With r2SCAN, we obtain for the (010) monoclinic SnGeSiN$_{4}$ surface in P2$_{1}$/m (d$_{slab}$ = 7.9 Å) an ionization energy of 5.9 eV.
Calculations on the (0001) alpha-quartz germanium(IV) oxide surface in P3$_{1}$21 (d$_{slab}$ = 5.6 Å) with HSE06@PBE yield an ionization energy of 9.4 eV.
Calculations on the (11$\bar{2}$0) rhombohedral ordered Cd$_{0.5}$Hg$_{0.5}$Te surface in R3m (d$_{slab}$ = 7.1 Å) with PBE yield a surface energy of 0.2 J/m².
With PBE+D3(BJ), we obtain for a sheet of InSb3Se2Te4 in Pm (1 layer) a mean distance to the nearest neighbour of 2.912 Å, a height between the outermost atoms of 7.240 Å, a lattice constant a of 4.159 Å and a lattice constant b of 7.162 Å.
Calculations on monoclinic In$_{2}$Sc$_{3}$YN$_{6}$ in C2/m with PET-OMat-S (machine-learned potential) yield a lowest optical phonon at the zone centre (negative if imaginary) of 123.0 cm⁻¹.
With PBE, we obtain for Cs2LiGaH4F2 in C2/m a volume of 17 Å³ per atom.
With PBE, we obtain for the (11$\bar{2}$0) trigonal ZnCd$_{2}$Te$_{3}$ surface in P3m1 (d$_{slab}$ = 9.2 Å) a calculated band gap of 1.5 eV.
With PBE, we obtain for the (11$\bar{2}$0) rhombohedral SnGeSeTe surface in R3m (d$_{slab}$ = 14.9 Å) a surface energy of 0.3 J/m².
With PBE, we obtain for the (100) surface of AgCu2Sn2 in C2/m (11.6 Å film) (remark: doubtful: it includes the strain energy of another functional's geometry) a surface energy of 0.6 J/m².
With HSE06@PBE, we obtain for a 2D slab of tetragonal anhydrous lithium hydroxide in P4/nmm (2-layer stack) an electron affinity of 0.9 eV.
Calculations on the (100) orthorhombic nickel monosilicide surface in Pnma (d$_{slab}$ = 7.7 Å) with PBEsol yield a density of states within about 0.2 eV of the Fermi level of 0.582 states/eV per atom.
Calculations on a neutral V$_{\mathrm{Ge}}$ center in diamond-cubic germanium (32-atom supercell, referenced to the pure elements) with PBE (remark: doubtful: it includes the strain energy of another functional's geometry) yield a formation energy of 2.1 eV. Experiment gives Ge (Fd-3m) a vacancy formation energy of 192.9 kJ/mol.